Computed values

compound  symmetry  functional  result
La2AuC2  C2/c  r²SCAN  modulus of the gold nuclear quadrupole coupling e²Qq/h 154 MHz; highest pure quadrupole resonance frequency of gold 83.7 MHz
CrNi$_{2}$Ir  Pmm2  r²SCAN  modulus of the iridium nuclear quadrupole coupling e²Qq/h 173 MHz; highest pure quadrupole resonance frequency of iridium 97.4 MHz
MgIrPdGa  Pmmm  r²SCAN  modulus of the iridium nuclear quadrupole coupling e²Qq/h 93.4 MHz; highest pure quadrupole resonance frequency of iridium 46.7 MHz
BaOs$_{2}$Si$_{2}$  Fddd  r²SCAN  modulus of the osmium nuclear quadrupole coupling e²Qq/h 579 MHz; highest pure quadrupole resonance frequency of osmium 297 MHz
GeIrTe$_{4}$  C2/m  r2SCAN+rVV10  modulus of the iridium nuclear quadrupole coupling e²Qq/h 152 MHz; highest pure quadrupole resonance frequency of iridium 80.6 MHz
Ca2Ir2Sn3  C2/m  r²SCAN  modulus of the iridium nuclear quadrupole coupling e²Qq/h 145 MHz; highest pure quadrupole resonance frequency of iridium 72.7 MHz
SrCuNpS$_{3}$  Cmcm  r²SCAN  modulus of the copper nuclear quadrupole coupling e²Qq/h 7.75 MHz
Ca$_{2}$Ir$_{2}$Ga$_{3}$  C2/m  r²SCAN  modulus of the iridium nuclear quadrupole coupling e²Qq/h 544 MHz; highest pure quadrupole resonance frequency of iridium 284 MHz